Computed values

a 180° domain wall on the (010) plane of Pca2_1 HfO2 (with the tetragonal pattern reversed and the polar layers shifted by half a cell, at -3% biaxial strain across the polar axis) was studied in HSE06 on r2SCAN+rVV10 geometries (remark: not checked against measurements), where its calculated bandgap (of a single domain, on the supercell's k-mesh) equals 6.05 eV, its calculated bandgap (with the walls, on the supercell's k-mesh) equals 5.35 eV, its valence band maximum referenced to the monodomain VBM equals 0.57 eV and its change in conduction band minimum from the single-domain value equals -0.13 eV.
solid Ga(C6H14PSe2)3 (C6H14PSe2 has SMILES CC(C)P(=[Se])([Se-])C(C)C) (crystalline molecular solid, P21/c symmetry, primitive-cell Z = 4) was studied in rev-vdW-DF2, where its average gallium–selenium bond length equals 2.448 Å, its nearest C–H distance between neighboring molecules equals 2.71 Å, its shortest H···H contact between neighboring molecules equals 2.16 Å and its nearest Se–H distance between neighboring molecules equals 2.86 Å.
The point defect Pt_Si in 4H-carborundum in No. 186 (at a hexagonal (h) Si lattice site, total spin moment 2 μB in the 0 charge state and 3 μB in the -1 charge state) was studied in HISS (remark: the spin is unsure; such values missed their lab check), where its vertical luminescence energy for conduction-band electron capture, initial defect charge 0 equals 1.44 eV, its vertical defect-to-conduction-band transition energy, initial charge -1 equals 2.09 eV, its vertical optical emission energy, defect to valence band, charge -1 before capture equals 1.60 eV and its vertical hole photoionization energy of the defect in charge state 0 equals 2.24 eV.
Within scalar-relativistic LDA, an isolated system of one neutral chromium atom and one neutral rubidium atom (energies in the center-of-mass system, collision at zero impact parameter, lowest state found) (remark: not checked against measurements) is found to have a closest-approach distance at 1000 eV of 0.569 Å and a closest-approach distance at 3000 eV of 0.3925 Å.
Within transition-state theory on rev-vdW-DF2//r2SCAN+rVV10, the reaction C6H9* + H2 → hexyne + H* at a full inhibitor layer of 3-hexyne (bound by hexyne → C6H9* + ½ H2; 3.3 per nm²) on pristine Mo(110) (cell footprint 1.54 nm², gas pressure set to 10 Pa) (remark: r2SCAN+rVV10 missed its lab check on layers' densities and losses; a lower path may exist; the loss may only thin the layer; the reference surface relaxed to a lower form; the saddle covers only part of the step; the saddle may be that of another motion; the top comes before the co-reactant splits) is found to have a log10 of the net turnover frequency in s⁻¹ at 150 °C, neglecting competing reactions of -13.1, a log10 of the net turnover frequency in s⁻¹ at 250 °C, neglecting competing reactions of -8.1, a log10 of the net turnover frequency in s⁻¹ at 350 °C, neglecting competing reactions of -5.3 and a log10 of the net turnover frequency in s⁻¹ at 450 °C, neglecting competing reactions of -3.3.
MoO2Cl2 adsorbed on a full inhibitor layer of bis(dimethylamino)dimethylsilane (bound by SiMe2(NMe2)2 + H* → SiC4H12N* + C2H7N; 1.8 per nm²), less one molecule per cell, on amorphous Al2O3 surface with an OH density of 7.2 nm⁻² (1.11 nm² supercell) was studied in HSE06-D3(BJ)//r2SCAN+rVV10 (remark: not checked against measurements; includes a rearrangement of the surface; one patch of a glass that a learned potential made; the slab has a lower form), where its non-dissociative adsorption energy (negative if bound) equals -1.54 eV.
Within optB88-vdW//rev-vdW-DF2, NH2* → NH* + H* on Ir(111) precovered with 7.8 × 10¹⁴ NH cm⁻² (surface cell area 1.03 nm²) (remark: not checked against measurements) is found to have a surface reaction energy ΔE, each adsorbate in its own cell of 0.49 eV.
Within harmonic transition-state theory on rev-vdW-DF2, the reaction Rh(Me-amd)(CO)* → Rh(CO)* + Me-amd* on Si-terminated MnP-type RhSi(011) (axes b < a < c) (Me-amd: N,N'-dimethylacetamidinate) (remark: this method missed its lab check on barriers) is found to have a log10(k_f/s⁻¹) at 200 °C of 8.2, a log10(k_f/s⁻¹) at 300 °C of 8.9, a log10(k_f/s⁻¹) at 400 °C of 9.5 and a log10 of the reverse rate constant in s⁻¹ at 300 °C, per site at unit coverages of 9.4.